surface reaction PF(ads) → F(ads) + P(ads) on Si-terminated t-MoSi2(112), t = tetragonal by harmonic transition-state theory on r²SCAN+rVV10//rev-vdW-DF2 (remark: the same calculation in rev-vdW-DF2 missed its lab check on barriers; the surface itself rearranges) → common logarithm of the rate constant of the back reaction in s⁻¹ per site, at 300 °C and unit coverages -8.8
scission of surface-bound AlH(CH3) into surface-bound AlH and CH3 on the Al/Ir termination of IrAl(110) by harmonic transition-state theory on r²SCAN+rVV10//rev-vdW-DF2 (remark: the same calculation in rev-vdW-DF2 missed its lab check on barriers; the barrier may be far too high, as the path may not begin at the reactant's lowest pose; an earlier saddle may be higher) → common logarithm of the rate constant of the back reaction in s⁻¹ per site, at 300 °C and unit coverages 7.8
reaction TiCpCl3* + H* → TiCl3* + CpH* on N/Ti-terminated TiN(100) by harmonic transition-state theory on r²SCAN+rVV10//rev-vdW-DF2 (remark: the same calculation in rev-vdW-DF2 missed its lab check on barriers; the saddle is only one stage's, and another may be higher; DFT didn't follow the whole path) → common logarithm of the rate constant of the back reaction in s⁻¹ per site, at 300 °C and unit coverages 10.9
cyclo[CH(CH3)CH2CH2CH2CH2CH2]* → cyclo[C(CH3)CH2CH2CH2CH2CH2]* + H* on Mo(110) by harmonic transition-state theory on RPBE//rev-vdW-DF2 → common logarithm of the rate constant of the back reaction in s⁻¹ per site, at 300 °C and unit coverages 4.9, log10 of the reactive sticking coefficient at 300 °C -17.4
I loss from adsorbed SiI3N(C(CH3)(NCH(CH3)2))(CH(CH3)2) to give SiI2N(C(CH3)(NCH(CH3)2))(CH(CH3)2)* and I* on the Si termination of NiSi2(111) by harmonic transition-state theory on RPBE//rev-vdW-DF2 (remark: the barrier may be too low, as DFT didn't follow the whole path) → common logarithm of the rate constant of the back reaction in s⁻¹ per site, at 300 °C and unit coverages 3.5, log10 of the reactive sticking coefficient at 300 °C -19.2
CoH(PF3)(ads) → Co(PF3)(ads) + H(ads) on the Co(0001) surface by harmonic transition-state theory on rev-vdW-DF2 (remark: this method missed its lab check on barriers; a bond is so stretched that an adsorbate may be little more than its pieces; a ligand is bound by another atom than usual) → common logarithm of the rate constant of the back reaction in s⁻¹ per site, at 300 °C and unit coverages 11.5
splitting of surface-bound CuI into adsorbed copper and iodine atoms on Al-terminated CuAl2(001) in the θ phase by harmonic transition-state theory on rev-vdW-DF2 (remark: this method missed its lab check on barriers; the surface itself rearranges; the saddle has no imaginary mode on a rigid slab) → common logarithm of the rate constant of the back reaction in s⁻¹ per site, at 300 °C and unit coverages 11.4
the reaction NiCl2* + Al* → AlCl* + NiCl* on Al/Ni-terminated NiAl(110) by harmonic transition-state theory on r²SCAN+rVV10//rev-vdW-DF2 (remark: the same calculation in rev-vdW-DF2 missed its lab check on barriers; a lower minimum than the products' lies just after the saddle) → common logarithm of the rate constant of the back reaction in s⁻¹ per site, at 300 °C and unit coverages 2.5